Simulation summary

Compound	Space group	Functional	Result
Rb4La3BiSe8	R-3m	r2SCAN+rVV10	shear modulus G 21.1 GPa; Young's modulus 53.1 GPa; Poisson coefficient 0.26; mass per unit volume 5.01 g/cm3; bulk modulus under hydrostatic loading 36.7 GPa; universal anisotropic index 0.89
PdSn(BO3)2	P-1	r2SCAN	bulk modulus under hydrostatic loading 121 GPa
lanthanum aluminum rhodium oxide (La3Al2RhO9)	P-3m1, No. 164	r2SCAN	incompressibility 207 GPa
Rb2B4O7	P-1, No. 2	r2SCAN	energy separation between the two highest valence bands 0.00 eV
monoclinic Co4Al13	C2/m, No. 12	r2SCAN	nearest-neighbour bond length d(Co–Al) 2.26 Å
ordered Ta2Ga0.5Al0.5	P4/mcc, No. 124	r2SCAN	worst-axis resistivity scaling figure of merit ρ0 × λ 21.3 ×10⁻¹⁶ Ω m²
KCON5	P21/c	r2SCAN	effective hole mass parallel to b 8.4 mₑ; hole effective mass at 22° from the normal to the bc plane 11 mₑ; hole effective mass along a direction 5° from [10−1] 40 mₑ
Ti3Ta2Nb2	C2/m	r2SCAN	DOS at the Fermi level (SOC included) 1.55 per eV per atom; atomization energy per atom with SOC 5.90 eV per atom
pyrochlore Cu2Hg2SF6	-	r2SCAN	size of the spin moment per copper atom with spin-orbit interaction included 0.77 μ_B; spin contribution to the total magnetic moment with SOC 1.99 μB per formula unit
calcium aluminum nitride (Ca4Al2N)	I41/amd, No. 141	r2SCAN	unscreened intraband plasma energy 2.45 eV; lowest bare plasma energy over all polarisations 1.65 eV; position of the lowest plasmon resonance 10.88 eV; solar-weighted absorptance of an optically thick sample 55 %; daylight transmittance of a 10 nm film 31 %; width of the hyperbolic frequency range 0.02 eV
PbCl2-type EuCl2	-	r2SCAN+rVV10	electron DOS mass mde 0.44 mₑ; conduction-band effective DOS at 300 K 7.4e+18 per cm³; splitting between the lowest CB and the next like-spin CB 0.50 eV; separation between the spin-up and spin-down conduction band minima 0.50 eV; effective hole mass for density of states calculations 39 mₑ; valence band effective density of states Nv at 300 K 6.2e+21 per cm³
RbCmW2O8	C2/c	r2SCAN	Rb 4p orbital occupancy per atom 6.0; mean energy of the filled rubidium 4p states measured from the valence band edge -8.80 eV; per-atom curium 6d orbital population (occupied states) 1.1; mean energy of filled Cm 6d states referenced to the top of the valence band -3.26 eV; per-atom curium 5f orbital population (occupied states) 7.1; mean energy of filled Cm 5f states referenced to the top of the valence band -0.45 eV